Task: estimate the PBEsol result for KAgAl2S4 [I-42m] (remark: doubtful).
Answer: hole mass (harmonic mean over directions) 2.062 m_e

Q: What does HSE06 give for LaCoIn5 [P4/mmm]?
A: The density of states within about 0.2 eV of the Fermi level is 0.336 states/eV per atom.